Q: What does ωB97M-V//ωB97X-D3(BJ) give for the gas-phase dissociation CCl3O⁻ → COCl2 + Cl⁻ (parent molecule: trichloromethoxy radical) (remark: not checked against measurements)?
A: The E_diss at 0 K is 0.56 eV.

Q: What does ωB97M-V//ωB97X-D3(BJ) give for the dissociation of HCO⁻ into CH and O⁻ in the gas phase (remark: not checked against measurements)?
A: The E_diss at 0 K is 7.17 eV.

Q: What does ωB97M-V//ωB97X-D3(BJ) give for H loss from SeHCl⁺ to give SeCl⁺ in the gas phase (remark: not checked against measurements)?
A: The E_diss at 0 K is 2.86 eV.

Q: What does ωB97M-V//ωB97X-D3(BJ) give for the gas-phase dissociation YMe2(OH)⁺ → YMe(OH)⁺ + CH3 (remark: not checked against measurements)?
A: The E_diss at 0 K is 0.72 eV.

Task: estimate the ωB97M-V//ωB97X-D3(BJ) result for the gas-phase dissociation TeCl(SH)⁻ → Te(SH)⁻ + Cl (remark: not checked against measurements).
Answer: E_diss at 0 K 2.56 eV

Task: estimate the ωB97M-V//ωB97X-D3(BJ) result for the gas-phase dissociation Rh(MeCp)(C4H6)⁺ → Rh(C4H6) + MeCp⁺ (ligand: butadiene) (remark: not checked against measurements; a ground state's spin is unsure).
Answer: E_diss at 0 K 5.56 eV

Q: What does ωB97M-V//ωB97X-D3(BJ) give for O loss from VO(OH)⁺ to give V(OH)⁺ in the gas phase (remark: not checked against measurements; unsure, as CCSD(T) disagrees)?
A: The E_diss at 0 K is 4.88 eV.

Task: estimate the ωB97M-V//ωB97X-D3(BJ) result for the gas-phase dissociation Ru(EtCp)Me(CO)⁻ → Ru(EtCp)Me⁻ + CO (remark: not checked against measurements; far from the other functionals; a ground state's spin is unsure).
Answer: E_diss at 0 K 2.67 eV

Q: What does ωB97M-V//ωB97X-D3(BJ) give for the gas-phase dissociation Nb(NEt2)2⁺ (rearranged) → Nb(NEt2) + NEt2⁺ (rearranged) (remark: not checked against measurements)?
A: The E_diss at 0 K is 3.29 eV.

Q: What does ωB97M-V//ωB97X-D3(BJ) give for the gas-phase dissociation SbCl2(NMe2)⁻ → SbCl(NMe2) + Cl⁻ (remark: not checked against measurements)?
A: The E_diss at 0 K is 1.38 eV.

Q: What does ωB97M-V//ωB97X-D3(BJ) give for the gas-phase dissociation TiH3Cl⁺ (rearranged) → TiH3⁺ (rearranged) + Cl (remark: not checked against measurements; unsure, as CCSD(T) disagrees)?
A: The E_diss at 0 K is 3.68 eV.

Task: estimate the ωB97M-V//ωB97X-D3(BJ) result for the gas-phase dissociation VMe4⁻ → VMe3 + CH3⁻ (remark: not checked against measurements).
Answer: E_diss at 0 K 3.76 eV

Task: estimate the ωB97M-V//ωB97X-D3(BJ) result for the reaction CH2(SiCl3)2⁺(g) → SiCl3CH2(g) + SiCl3⁺(g) (parent molecule: bis(trichlorosilyl)methane) (remark: not checked against measurements).
Answer: E_diss at 0 K 1.19 eV

Task: estimate the ωB97M-V//ωB97X-D3(BJ) result for the gas-phase dissociation TaF5(NMe3)⁺ (in loosely held pieces) → TaF5 + NMe3⁺ (remark: not checked against measurements).
Answer: E_diss at 0 K 0.30 eV

Task: estimate the ωB97M-V//ωB97X-D3(BJ) result for the gas-phase dissociation InH(NMe2)2⁻ → In(NMe2)2 + H⁻ (remark: not checked against measurements).
Answer: E_diss at 0 K 2.83 eV

Task: estimate the ωB97M-V//ωB97X-D3(BJ) result for the gas-phase dissociation NiCp⁻ → Ni⁻ + Cp (remark: not checked against measurements; a ground state's spin is unsure).
Answer: E_diss at 0 K 2.48 eV

Task: estimate the ωB97M-V//ωB97X-D3(BJ) result for the gas-phase dissociation BF2Br⁻ → BFBr⁻ + F (remark: not checked against measurements; the ion is at best metastable).
Answer: E_diss at 0 K 5.44 eV

Task: estimate the ωB97M-V//ωB97X-D3(BJ) result for the unimolecular decomposition SnF3Cl⁻ → Cl + SnF3⁻ in vacuum (remark: not checked against measurements).
Answer: E_diss at 0 K 1.92 eV

Task: estimate the ωB97M-V//ωB97X-D3(BJ) result for the dissociation of TeI2⁻ into TeI and I⁻ in the gas phase (remark: not checked against measurements).
Answer: E_diss at 0 K 1.10 eV

Q: What does ωB97M-V//ωB97X-D3(BJ) give for the gas-phase dissociation InH2(NHMe)⁻ → InH2 + NHMe⁻ (remark: not checked against measurements)?
A: The E_diss at 0 K is 2.89 eV.

Task: estimate the ωB97M-V//ωB97X-D3(BJ) result for the gas-phase dissociation SiF4(py)⁺ (in loosely held pieces) → SiF3(py)⁺ + F (py: pyridine) (remark: not checked against measurements).
Answer: E_diss at 0 K 2.07 eV

Task: estimate the ωB97M-V//ωB97X-D3(BJ) result for the gas-phase dissociation MoCpCl⁺ → MoCp + Cl⁺ (remark: not checked against measurements).
Answer: E_diss at 0 K 11.66 eV

Task: estimate the ωB97M-V//ωB97X-D3(BJ) result for the gas-phase dissociation VCl3(OEt)⁺ → VCl2(OEt) + Cl⁺ (remark: not checked against measurements).
Answer: E_diss at 0 K 7.24 eV

Task: estimate the ωB97M-V//ωB97X-D3(BJ) result for the gas-phase dissociation RuMeCl⁺ → RuCl + CH3⁺ (remark: not checked against measurements; unsure, as CCSD(T) disagrees).
Answer: E_diss at 0 K 3.62 eV

Q: What does ωB97M-V//ωB97X-D3(BJ) give for the gas-phase dissociation Co(C2Me2)(CO)(NO)⁻ → Co(C2Me2)(NO)⁻ + CO (C2Me2: 2-butyne) (remark: not checked against measurements; the double hybrid and the other functionals disagree; spin-contaminated)?
A: The E_diss at 0 K is 0.70 eV.

Q: What does ωB97M-V//ωB97X-D3(BJ) give for the gas-phase dissociation ZnMe(nBu)⁺ → Zn(nBu)⁺ + CH3 (remark: not checked against measurements)?
A: The E_diss at 0 K is 1.58 eV.

Q: What does ωB97M-V//ωB97X-D3(BJ) give for the gas-phase dissociation MoCl5(NH2)⁺ (rearranged) → MoCl5 + NH2⁺ (remark: not checked against measurements)?
A: The E_diss at 0 K is 3.88 eV.

Task: estimate the ωB97M-V//ωB97X-D3(BJ) result for the dissociation of AuCl(CO)⁻ into Au(CO) and Cl⁻ in the gas phase (remark: not checked against measurements).
Answer: E_diss at 0 K 1.89 eV

Q: What does ωB97M-V//ωB97X-D3(BJ) give for the reaction In(OH)3⁺(g) → In(OH)2⁺(g) + OH(g) (remark: not checked against measurements)?
A: The E_diss at 0 K is 0.99 eV.

Q: What does ωB97M-V//ωB97X-D3(BJ) give for the gas-phase dissociation GeCl3(dmp)⁺ → GeCl2(dmp) + Cl⁺ (dmp: 3-dimethylaminopropyl) (remark: not checked against measurements)?
A: The E_diss at 0 K is 8.91 eV.

Task: estimate the ωB97M-V//ωB97X-D3(BJ) result for the gas-phase dissociation GeH2Et⁺ → GeH2⁺ (as loosely held pieces) + C2H5 (remark: not checked against measurements).
Answer: E_diss at 0 K 3.55 eV

Task: estimate the ωB97M-V//ωB97X-D3(BJ) result for the gas-phase dissociation ScHEt2⁻ (rearranged) → ScHEt⁻ + C2H5 (remark: not checked against measurements; spin-contaminated).
Answer: E_diss at 0 K 2.57 eV